DFT results

Crystal  Symmetry  Case  Method  Remark  Result  experiment
monoclinic VCl$_{2}$ (vanadium dichloride)  No. 12  -  r²SCAN  -  magnetization M 0.00 Bohr magnetons per atom  -
trigonal TiCrSe$_{2}$  No. 164  -  PBE  -  E$_{f}$ -0.73 eV atom⁻¹  -
orthorhombic Pb$_{2}$BiVO$_{6}$  No. 38  -  SCAN  -  average electron effective mass 0.76 mₑ  -
hexagonal AuCuSn$_{2}$  No. 187  -  PET-OMat-S (machine-learned potential)  -  volume per atom 21.6 Å3/atom  -
SiC  P-6m2  +3.6% biaxial strain in the (0001) plane  HSE06@PBE  -  computed E$_{gap}$ 1.96 eV  unstrained SiC (hexagonal, P63mc): band gap 3.26 eV
monoclinic Ti$_{2}$IrPdSi$_{4}$  No. 6  -1.5% isotropic strain within the (001) plane  r²SCAN  -  distance from Si to its farthest first-shell neighbor 3.051 Å; strain perpendicular to the (001) plane 2.557 %  -
CaF2  P4/mmm  -  LDA  -  computed lowest direct bandgap 5.511 eV  CaF2 (fluorite, Fm-3m): smallest direct gap 11.7 eV (single crystal, Γ15-Γ1 interband transition, above exciton peak, reflection spectra)
monoclinic Mo$_{2}$SSe$_{2}$Te  No. 8  at p = 4 GPa  PBE+D3(BJ)  -  volume per atom 18.9 Å3/atom  -
tetragonal SnGeSeTe  No. 123  -  PBE  -  frequency of the lowest Γ-point optical mode (negative values denote imaginary frequencies) -127.1 cm-1  -
rhombohedral CuAlAsBr  No. 160  -  PBE+D2  -  density of states N(E) averaged over approximately E$_{F}$ ± 0.2 eV 0.422 states/eV per atom; mean Fermi velocity ⟨v$_{F}$⟩ 6.022 10⁵ m/s  -
orthorhombic Ta$_{3}$NbC$_{4}$  No. 47  -  LAK  doubtful: the k-mesh, or the interpolation on it, may be too coarse  density of states N(E) averaged over approximately E$_{F}$ ± 0.2 eV 0.294 states/eV per atom  -
Mg5HgO6  Cmmm  -  PBEsol  -  volume per atom 10.5 Å3/atom  -
tetragonal Cu$_{2}$ZnSiTe$_{4}$  No. 121  -  PBEsol+U  -  average electron effective mass 0.18 mₑ  -
tetragonal Ga$_{2}$AlPAs$_{2}$  No. 119  +1% isotropic strain within the (001) plane  PBE  -  ΔE vs. the undeformed cell 1.485 meV/atom; average of the two in-plane principal stresses (tension taken as positive) 1.106 GPa  -
orthorhombic BaPbHfZrO$_{6}$  No. 47  ε_[010] = +2%, uniaxial  PBEsol  doubtful  average electron effective mass 0.67 mₑ  -
rhombohedral Cd$_{2}$AsCl  No. 160  +2.4% isotropic strain within the (0001) plane  PBEsol  -  lattice parameter a 4.509 Å; c-axis lattice parameter 19.98 Å; mass density 4.748 g/cm^3; mean nearest-neighbour distance 2.615 Å; shortest As–neighbor distance in the first coordination shell 2.527 Å; distance from As to its farthest first-shell neighbor 2.608 Å  -